Sn-doped rutile TiO$_2$ (5 Sn replacing Ti in 8 formula units) (one quasi-random cell, stress-free, space group Imm2) was studied in r2SCAN+rVV10 (remark: not checked against measurements), where its calculated band gap equals 2.40 eV.
Within HSE06 (relaxed in HSE06), one N atom replacing one O atom in a-InGaZnO$_4$ cooled at a rate of 270 K ps⁻¹ (O site, original bond lengths 1.82 Å (Ga), 2.14 Å (In), 2.32 Å (In)) (remark: a learned potential made the glass; not checked against measurements, and a related check on crystals missed; one site in one model) is found to have a transition level below conduction band (+1/0) of 0.26 eV, a transition level below conduction band (0/-1) of 1.00 eV, a transition level above valence band (+1/-1) of 1.88 eV, a transition level above valence band (+1/0) of 2.25 eV and a transition level above valence band (0/-1) of 1.51 eV.
CF$_2$ adsorbed on α-cristobalite SiO$_2$(101) with 4.9 F per nm² (intact molecule, surface coverage 0.61 nm^-2) was studied in r2SCAN+rVV10 (remark: at best metastable, as a reacted form is lower in r2SCAN+rVV10), where its shortest nonbonded distance from adsorbate C to surface F equals 2.96 Å and its largest change in C-F bond length on adsorption equals -0.005 Å.
H2 adsorbed on Ru(0001) precovered with 1.3 chd per nm² (1.59 nm² cell, chd: 1,3-cyclohexadiene) was studied in rev-vdW-DF2 (remark: this method missed its lab check on clean surfaces; it may split as it lands; the search may have missed a lower arrangement of the layer; the clean surface's cell may differ in width), where its change in adsorption energy from the clean surface (positive if weaker) equals 0.06 eV.
An N atom (bonded to H and 2 C; donating an H bond to O) of intact adsorbed pyrrole on hydroxyl-covered monoclinic HfO$_2$($\bar{1}$11) with OH densities of 2.3 nm⁻² (terminal) and 2.3 nm⁻² (bridging) (θ = 0.76 nm⁻²) was studied in PBEsol ΔSCF on r2SCAN+rVV10 geometries (remark: not checked against measurements), where its core-level N 1s binding-energy shift (relative to N bonded to H and 2 C in gaseous pyrrole) equals -1.12 eV.
Within RPBE on rescaled r2SCAN geometries, a freestanding 2.41-nm-thick (0001)-oriented thin film of WC [No. 187] (17 atomic layers thick, W-terminated top and bottom, current in the [11$\bar{2}$0] direction at 300 K) (remark: not checked against measurements) is found to have a ballistic conductance per width of 10.1 G₀/nm, a ballistic conductance per cross-sectional area of 0.323 ×10¹⁵ S/m², a ratio to the bulk's ballistic conductance per area of 1.17 and a ratio to the bulk's conductivity (at the same constant relaxation time) of 1.16.
Within r2SCAN with HSE06 band edges, $\mathrm{Co_{i}}$ in ferroelectric orthorhombic ZrO$_2$ (remark: a lower state may be missing; such peaks were too low in GaN) is found to have an emission peak if radiative (electron capture at charge +2) of 1.78 eV.
The $\mathrm{N_{C}}$-$\mathrm{P_{C}}$ complex in 4H-SiC (4H polytype, charge +1, spin 1/2, on the hexagonal site of C and the hexagonal site of C, about C1 symmetry, nucleus: Si with 2 C at 1.85 Å, 1 N at 1.88 Å and 1 P at 2.20 Å, with the most spin) was studied in DD-PBE0 on HSE06 geometries (remark: sensitive to the k-mesh; the isotropic part lacks core polarization), where its isotropic ²⁹Si hyperfine coupling a equals -84.9 MHz and its axial ²⁹Si hyperfine coupling b (A∥ = a + 2b) equals -23.5 MHz.